First-principles data

K3Ag2CdCl9 (P-3m1) was studied in r2SCAN+rVV10, where its D(EF) equals 0.21 per eV per atom.
Mn3Au7 (C2/m) was studied in r²SCAN, where its D(EF) equals 0.37 per eV per atom.
Sr2Cu4AuAs3 (P-4m2) was studied in r²SCAN, where its D(EF) equals 0.26 per eV per atom.
Within r²SCAN, ordered CaMg0.2Zn0.8 (P4/mmm) is found to have a D(EF) of 0.63 per eV per atom.
Within r²SCAN, La2NbN3 (C2/c) is found to have a D(EF) of 0.19 per eV per atom.
La3MgSn12 (P4/mmm) was studied in r²SCAN, where its D(EF) equals 0.54 per eV per atom.
Within r²SCAN, ScMg2Sn2 (Cmcm) is found to have a D(EF) of 0.34 per eV per atom.
Co2Ni2Ir (C2/m) was studied in r²SCAN, where its D(EF) equals 0.81 per eV per atom.
Within r²SCAN, Y3RhSn2 (Pnma) is found to have a D(EF) of 0.40 per eV per atom.
Within r²SCAN, ScMgPtGa (F-43m) is found to have a D(EF) of 0.45 per eV per atom.
Eu2VO4(SO4) (I-4m2) was studied in r²SCAN, where its D(EF) equals 0.89 per eV per atom.
Within r²SCAN, HfZr2C3 (C2/m) is found to have a D(EF) of 0.13 per eV per atom.